Simulation summary

Within r2SCAN+rVV10, monoclinic La$_4$SbAsSe$_2$ (P2/m, No. 10) is found to have a ⟨V$_{Bader}$⟩(La) of 23.7 Å³, a ⟨V$_{Bader}$⟩(Sb) of 41.4 Å³, a ⟨V$_{Bader}$⟩(As) of 36.0 Å³ and a ⟨V$_{Bader}$⟩(Se) of 34.5 Å³.
Within r2SCAN+rVV10, monoclinic Ba$_6$BiTe$_2$At$_3$ (C2/m, No. 12) is found to have a ⟨V$_{Bader}$⟩(Ba) of 31.5 Å³, a ⟨V$_{Bader}$⟩(Bi) of 60.9 Å³, a ⟨V$_{Bader}$⟩(Te) of 55.6 Å³ and a ⟨V$_{Bader}$⟩(At) of 59.0 Å³.
triclinic C$_{16}$H$_{12}$BrClO$_2$S (P$\bar{1}$, No. 2) was studied in r2SCAN+rVV10, where its ⟨V$_{Bader}$⟩(C) equals 10.2 Å³, its ⟨V$_{Bader}$⟩(H) equals 6.5 Å³, its ⟨V$_{Bader}$⟩(O) equals 16.3 Å³, its ⟨V$_{Bader}$⟩(S) equals 15.6 Å³, its ⟨V$_{Bader}$⟩(Br) equals 36.3 Å³ and its ⟨V$_{Bader}$⟩(Cl) equals 31.1 Å³.
Within r²SCAN, monoclinic Ca$_3$Ag$_3$Al (C2/m, No. 12) is found to have a ⟨V$_{Bader}$⟩(Ca) of 16.2 Å³, a ⟨V$_{Bader}$⟩(Ag) of 36.7 Å³ and a ⟨V$_{Bader}$⟩(Al) of 18.6 Å³.
Within r²SCAN, tetragonal SrMg$_4$In$_4$ (P4$_2$/nmc, No. 137) is found to have a ⟨V$_{Bader}$⟩(Sr) of 23.8 Å³, a ⟨V$_{Bader}$⟩(Mg) of 9.1 Å³ and a ⟨V$_{Bader}$⟩(In) of 44.9 Å³.
orthorhombic Ni$_2$GeSi (Pmn2$_1$, No. 31) was studied in r²SCAN, where its ⟨V$_{Bader}$⟩(Ni) equals 11.9 Å³, its ⟨V$_{Bader}$⟩(Ge) equals 14.3 Å³ and its ⟨V$_{Bader}$⟩(Si) equals 12.2 Å³.
tetragonal C$_{10}$H$_6$CaN$_4$O$_4$ (I4$_1$/amd, No. 141) was studied in r2SCAN+rVV10, where its ⟨V$_{Bader}$⟩(Ca) equals 12.0 Å³, its ⟨V$_{Bader}$⟩(C) equals 8.3 Å³, its ⟨V$_{Bader}$⟩(O) equals 17.3 Å³, its ⟨V$_{Bader}$⟩(N) equals 14.7 Å³ and its ⟨V$_{Bader}$⟩(H) equals 6.2 Å³.
Ni4PdAl5 (P4/mmm) was studied in r²SCAN, where its ⟨V$_{Bader}$⟩(Ni) equals 17.9 Å³, its ⟨V$_{Bader}$⟩(Pd) equals 20.7 Å³ and its ⟨V$_{Bader}$⟩(Al) equals 6.0 Å³.
C10H12N2O3 (P21) was studied in r2SCAN+rVV10, where its ⟨V$_{Bader}$⟩(C) equals 9.5 Å³, its ⟨V$_{Bader}$⟩(H) equals 5.3 Å³, its ⟨V$_{Bader}$⟩(O) equals 18.0 Å³ and its ⟨V$_{Bader}$⟩(N) equals 13.8 Å³.
Within r²SCAN, tetragonal Ca$_4$Tl$_3$Sn (P4/mmm, No. 123) is found to have a ⟨V$_{Bader}$⟩(Ca) of 15.6 Å³, a ⟨V$_{Bader}$⟩(Tl) of 41.4 Å³ and a ⟨V$_{Bader}$⟩(Sn) of 42.7 Å³.
ScHfPdCu (F-43m) was studied in r²SCAN, where its ⟨V$_{Bader}$⟩(Sc) equals 10.8 Å³, its ⟨V$_{Bader}$⟩(Hf) equals 15.3 Å³, its ⟨V$_{Bader}$⟩(Pd) equals 24.6 Å³ and its ⟨V$_{Bader}$⟩(Cu) equals 19.2 Å³.
monoclinic La$_3$BiNSe (P2$_1$/m, No. 11) was studied in r2SCAN+rVV10, where its ⟨V$_{Bader}$⟩(La) equals 26.9 Å³, its ⟨V$_{Bader}$⟩(Bi) equals 52.6 Å³, its ⟨V$_{Bader}$⟩(N) equals 17.1 Å³ and its ⟨V$_{Bader}$⟩(Se) equals 35.8 Å³.